Computed values

Task: estimate the r2SCAN result for LaIrPtAl₅ [Imm2, #44].
Answer: mean Bader charge (La) 1.57 e, mean Bader charge (Ir) -4.67 e, mean Bader charge (Pt) -4.23 e and mean Bader charge (Al) 1.47 e

Task: estimate the r2SCAN result for LaYAgIn [F4̄3m, #216].
Answer: mean Bader charge (La) 1.30 e, mean Bader charge (Y) 1.54 e, mean Bader charge (Ag) -1.19 e and mean Bader charge (In) -1.65 e

Q: What does r2SCAN give for ZrPtSi [Pnma, #62]?
A: The mean Bader charge (Zr) is 1.63 e, the mean Bader charge (Pt) is -1.50 e and the mean Bader charge (Si) is -0.13 e.

Q: What does r2SCAN give for Mo₂Zn₂Al₇ [C2/m, #12]?
A: The mean Bader charge (Mo) is -2.31 e, the mean Bader charge (Zn) is -1.11 e and the mean Bader charge (Al) is 0.98 e.

Task: estimate the r2SCAN result for cubic cobalt diselenide.
Answer: mean Bader charge (Co) 0.57 e and mean Bader charge (Se) -0.28 e

Q: What does r2SCAN give for Y₃Co [Pnma, #62]?
A: The mean Bader charge (Y) is 0.91 e and the mean Bader charge (Co) is -2.72 e.

Task: estimate the r2SCAN result for YPd₆O₈ [Fm3̄m, #225].
Answer: mean Bader charge (Y) 2.29 e, mean Bader charge (Pd) 0.95 e and mean Bader charge (O) -1.00 e

Q: What does r2SCAN give for Ba₅Nb₂O₁₀ [Cmc2₁, #36]?
A: The mean Bader charge (Ba) is 1.57 e, the mean Bader charge (Nb) is 2.77 e and the mean Bader charge (O) is -1.34 e.

Q: What does r2SCAN give for Rh9PdPt2 [P4/mmm]?
A: The mean Bader charge (Rh) is 0.07 e, the mean Bader charge (Pd) is -0.08 e and the mean Bader charge (Pt) is -0.30 e.

Task: estimate the r2SCAN result for ScMg3Pt3 [Cmmm].
Answer: mean Bader charge (Sc) 1.60 e, mean Bader charge (Mg) 1.55 e and mean Bader charge (Pt) -2.08 e

Task: estimate the r2SCAN+rVV10 result for CsTlGeTe₅ [I4/mcm, #140].
Answer: mean Bader charge (Cs) 0.76 e, mean Bader charge (Tl) 0.44 e, mean Bader charge (Ge) 0.47 e and mean Bader charge (Te) -0.33 e

Q: What does r2SCAN+rVV10 give for C₆H₁₄Bi₂I₈N₂O₄S₂ [P2₁, #4]?
A: The mean Bader charge (I) is -0.48 e.

Task: estimate the r2SCAN+rVV10 result for Y₄As₃Te [Pmmm, #47].
Answer: mean Bader charge (Y) 1.78 e, mean Bader charge (As) -1.90 e and mean Bader charge (Te) -1.44 e

Q: What does r2SCAN+rVV10 give for Na₂CaCuBr₅ [Cmc2₁, #36]?
A: The mean Bader charge (Na) is 0.89 e, the mean Bader charge (Ca) is 1.54 e, the mean Bader charge (Cu) is 0.49 e and the mean Bader charge (Br) is -0.76 e.

Task: estimate the r2SCAN+rVV10 result for LaSeCl [Pnma].
Answer: mean Bader charge (La) 1.96 e, mean Bader charge (Se) -1.20 e and mean Bader charge (Cl) -0.76 e

Task: estimate the r2SCAN result for ScMgGaSn [Pmmm, #47].
Answer: mean Bader charge (Sc) 1.35 e, mean Bader charge (Mg) 1.47 e, mean Bader charge (Ga) -1.23 e and mean Bader charge (Sn) -1.59 e